Computed values

1. Ta₄CoIr₃Ge₄ (space group R3m): optPBE-vdW (remark: doubtful: it includes the strain energy of another functional's geometry) energy of mixing from TaCoGe and TaIrGe in the P-43m structure 11.04 meV/atom